Formula	Case	Method	Remark	Result
a free-standing (101) film of 8 cation layers cut from polar orthorhombic (Pca21) ZrO2	polar axis c, with 1 × (O replaced by N on the positive face and H⁺ added on the negative face) per 37 Å² cell	r²SCAN on r²SCAN+rVV10 geometries	not checked against measurements; the bare film is only metastable	energy change from the bare film (per pair of charges put on the faces, taking up NH3 and giving off H2O, negative if favorable) 0.091 eV
t-HfO2 (001) slab in vacuum (P42/nmc, 6 cation layers)	orientation given for a 3.6 × 3.6 × 5.2 Å bulk cell, each surface carrying 2 adsorbed HCl per 25 Å²	HSE06 on r²SCAN+rVV10 geometries	not checked against measurements; the bare film is only metastable	energy change from the bare film (per HCl taken up, negative if favorable) -1.102 eV
t-Hf0.5Zr0.5O2 (101) slab in vacuum (P42/nmc, 5 cation layers)	top and bottom each with 2 replacement(s) of one O by 2 F per 45 Å² cell, alternating atomic layers of Hf and Zr, (hkl) in the 3.6 × 3.6 × 5.2 Å setting	one-shot HSE06 on r²SCAN+rVV10 orbitals and geometries	not checked against measurements; the bare film is only metastable	energy change from the bare film (per O replaced by 2 F, taking up HF and giving off H2O, negative if favorable) -2.094 eV; change in ionisation energy from the bare film (from the bulk band edge, mean of both faces) 1.53 eV